{"formula": "orthorhombic ordered Ga0.4Al0.6P0.4As0.6", "sg": "No. 44", "case": "(100)-oriented surface, thickness t = 8.0 Å", "xc": "HSE06+D3(BJ)", "computed direct gap Eg,dir [eV]": 1.905}
{"formula": "CuNi", "sg": "P4/mmm", "case": "(110) surface, 3.5 Å film", "xc": "PBEsol", "WF [eV]": 5.0}
{"formula": "orthorhombic SrScSn2Si2", "sg": "No. 38", "case": "(010)-oriented surface, thickness t = 6.4 Å", "xc": "PBEsol", "average nearest-neighbor distance ⟨dNN⟩ [Å]": 2.830, "geometric slab thickness excluding atomic radii [Å]": 4.912, "minimum distance between any two atoms [Å]": 2.732}
{"formula": "tetragonal Li2MgZrO4", "sg": "No. 119", "case": "(100)-oriented surface, thickness t = 4.2 Å", "xc": "PBEsol", "CBM depth below vacuum [eV]": 1.5}